Computed values

r2SCAN gives the (100) facet of Ag3 Au1 Y4 (P4/mmm) (Ag₃Au-terminated, with 4 Y beneath) a vacuum work function of 4.2 eV.

r²SCAN with HSE06 band edges predicts that N on O's site in SrSnO3 (Cmcm) (site 8f at 0 0.37 0.55, in the growth that favours it most) (remark: further charges may be stable) has a formation energy E_f of the defect with charge 0 for a Fermi level at the top of the valence band of 2.91 eV and a formation energy E_f of the defect with charge -1 for a Fermi level at the top of the valence band of 5.70 eV.